Task: estimate the rMS-RPBEl result for a mercury-on-indium substitution in HfIn2 in P4/mmm (site fraction 1/16) (remark: doubtful: it includes the strain energy of another functional's geometry).
Answer: substitution energy 0.2 eV

Task: estimate the SevenNet-0 (machine-learned potential) result for a platinum-on-niobium substitution (site 1 of 2) in triclinic BiNbO4 (site fraction 1/4).
Answer: substitution energy 7.8 eV

Task: estimate the PET-OMat-S (machine-learned potential) result for Fe substituting for Al in Pt2CuAl in P4/mmm (1 in 8).
Answer: substitution energy 2.1 eV

Task: estimate the DFT-r2SCAN result for a silicon-on-germanium substitution in ordered BeSn0.5Ge0.5As2 in I-4 (site fraction 1/4).
Answer: substitution energy -0.2 eV

Task: estimate the SevenNet-0 (machine-learned potential) result for a zinc-on-indium substitution in rock-salt InTe (site fraction 1/16).
Answer: substitution energy 0.3 eV

Q: What does r²SCAN+D3(BJ) give for a sulfur-on-oxygen substitution in SrSiO3 in Pm-3m (site fraction 1/24)?
A: The substitution energy is 5.7 eV.

Q: What does DFT-HSE06 give for a bismuth-on-antimony substitution in Ag3SbSe3 in R-3 (site fraction 1/4)?
A: The substitution energy is -0.5 eV.

Task: estimate the DFT-PBEsol result for a platinum-on-aluminum substitution in L12 TiAl3 in Pm-3m (site fraction 1/24).
Answer: substitution energy -2.4 eV

Q: What does PET-OMat-S (machine-learned potential) give for an indium-on-aluminum substitution (next to 4 Al and 8 Ta) in Ta5Al3 in Cmmm (site fraction 1/12)?
A: The substitution energy is 1.0 eV.

Task: estimate the DFT-PBEsol result for a silicon-on-gallium substitution (4-fold site) in SrFeGa4 in Pmma (site fraction 1/16) (remark: doubtful: a label or description may not fit the structure that was computed).
Answer: substitution energy -0.4 eV

Task: estimate the DFT-PBEsol result for a hafnium-on-bismuth substitution in Ba2ScBiO6 in Fm-3m (site fraction 1/4).
Answer: substitution energy -6.3 eV

Q: What does optB88-vdW give for a sulfur-on-tellurium substitution in WC-type ZrTe (site fraction 1/18) (remark: doubtful: it includes the strain energy of another functional's geometry)?
A: The substitution energy is -1.1 eV.

Task: estimate the DFT-HSE06 result for Ag substituting for Ga in wurtzite GaAs in P63mc (1 in 18) (remark: doubtful: it includes the strain energy of another functional's geometry).
Answer: substitution energy 2.7 eV

Q: What does r²SCAN+SOC give for an aluminum-on-indium substitution in Ti4InSnC2 in P-6m2 (site fraction 1/4) (remark: doubtful: it includes the strain energy of another functional's geometry)?
A: The substitution energy is 0.1 eV.

Q: What does OFR2 give for a phosphorus-on-selenium substitution (site 1 of 5) in ordered PtS0.25Se1.25Te0.5 in P3m1 (site fraction 1/15) (remark: doubtful: it includes the strain energy of another functional's geometry)?
A: The substitution energy is 0.2 eV.

Task: estimate the r²SCAN+rVV10 result for Y substituting for Ta (site 1 of 2) in Ta2WMoS8 in P3m1 (1 in 6).
Answer: substitution energy 0.5 eV